{"formula": "CsCd4As2I3", "sg": "No. 5", "xc": "r2SCAN+rVV10", "calculated band gap [eV]": 1.06}
{"formula": "TiWO2(PO4)2", "sg": "No. 7", "xc": "DD-r2SCANH with spin-orbit coupling", "calculated band gap [eV]": 5.04}
{"formula": "CaCdN", "sg": "No. 129", "xc": "DFT-r2SCAN", "calculated band gap [eV]": 0.00}
{"formula": "Li2GeF6", "sg": "No. 225", "xc": "DFT-HSE06", "calculated band gap [eV]": 8.34}
{"formula": "ScBrF2", "sg": "No. 123", "xc": "DFT-r2SCAN", "calculated band gap [eV]": 3.35}
{"formula": "Cs3AuTe2", "sg": "No. 167", "xc": "DD-r2SCANH with spin-orbit coupling", "calculated band gap [eV]": 3.46}
{"formula": "Zn2PCl", "sg": "No. 33", "xc": "DD-r2SCANH with spin-orbit coupling", "calculated band gap [eV]": 3.64}
{"formula": "SrCdBiH", "sg": "No. 164", "xc": "DFT-HSE06", "calculated band gap [eV]": 0.52}